Computed values

Ni9Ge (Pmmm) by DFT (r2SCAN) (remark: the magnetic order is undecided) => total magnetic moment per atom 0.55 μB per atom
monoclinic Y$_{2}$PtSe$_{4}$ (P2$_{1}$/m) by r2SCAN+rVV10 => total magnetic moment per atom 0.00 μB per atom
Ti2TaN2 (R-3m) by DFT (r2SCAN) => total magnetic moment per atom 0.00 μB per atom
trigonal Zn$_{2}$NiO$_{3}$ (P$\bar{3}$m1) by hybrid DFT (HSE06) (remark: the magnetic order is undecided) => total magnetic moment per atom 0.00 μB per atom
GeW2S6 (Pm) by r2SCAN+rVV10 => total magnetic moment per atom 0.00 μB per atom
rhombohedral Mn$_{2}$TaMoO$_{6}$ (R3) by r2SCAN+U => total magnetic moment per atom 0.70 μB per atom
tetragonal Ba$_{2}$Ru$_{2}$ZnSb$_{4}$ (P4mm) by DFT (r2SCAN) => total magnetic moment per atom 0.00 μB per atom
orthorhombic CsRbCu$_{4}$F$_{12}$ (Pmn2$_{1}$) by r2SCAN+rVV10 => total magnetic moment per atom 0.00 μB per atom